First-principles data

Compound, Space group, System, Method, Remark, Result
monoclinic ZrSe2I2, C2/m, "sheet, layer count 1", HSE03+SOC, -, electron affinity (EA) 4.27 eV
orthorhombic NbW2Mo3(100), Cmmm, 9.0-Å-thick slab, GGA-PBEsol, -, "near-Fermi-level density of states (DOS, window half-width ≈ 0.2 eV) 0.743 states/eV per atom"
Cs2PdSb2, Cmcm, -, HSE06, -, computed band gap 1.34 eV
monoclinic Si2S, P21/m, -, r2SCANh, -, computed band gap 0.70 eV
cubic TaMn4Rh, F-43m, "Ni-on-Rh substitution (NiRh), 1 out of 4", HSE06, doubtful: the cell isn't fully relaxed, "near-Fermi-level density of states (DOS, window half-width ≈ 0.4 eV) 0.676 states/eV per atom"
monoclinic In3TiSn2O6, C2/m, -, GGA-PBEsol, -, E_form -1.39 eV atom⁻¹
Nb3ReSe8, -, sheet, GGA-PBEsol, -, a 3.362 Å; unit-cell parameter b 11.65 Å; z_max − z_min of the atomic positions 3.375 Å
orthorhombic NbRu6Al5, Immm, -, HSE06, doubtful: it includes the strain energy of another functional's geometry, E_form -0.87 eV atom⁻¹
trigonal Co3NiCu4, P3m1, -, GGA-PBEsol, -, "near-Fermi-level density of states (DOS, window half-width ≈ 0.4 eV) 0.952 states/eV per atom; spin polarization near the Fermi level -59.93 %; maximum spin magnetic moment on a single atom 1.604 μB"
ThIrSi3, I4mm, "neutral H interstitial, under -2% of biaxial strain in the (001) plane (on the ordered crystal's own axes), 25-atom cell", GGA-PBEsol, -, maximum atomic displacement in the host lattice 0.098 Å
Pt3Pd2Zn4, P-3m1, -, vdW-DF3-opt2, -, "near-Fermi-level density of states (DOS, window half-width ≈ 0.2 eV) 0.275 states/eV per atom"
orthorhombic NbMoS2Se2, Imm2, "neutral Nb vacancy (VNb) (next to 4 S and 2 Se), cell size N_atoms = 24", GGA-PBEsol, -, "near-Fermi-level density of states (DOS, window half-width ≈ 0.4 eV) 0.287 states/eV per atom"